formula, case, functional, remark, quadrupole coupling constant C_Q of ¹¹⁵In [MHz]
low-density non-crystalline InGaZnO4 (mass density 5.53 g/cm³), "In atom (bonded to 5 O at 2.07 to 2.39 Å), defect-free quenched configuration #5", HSE06 on r²SCAN geometries, "such values missed their lab check, which had only other elements; a learned potential made the glass; the sign means little, as η is near 1", 200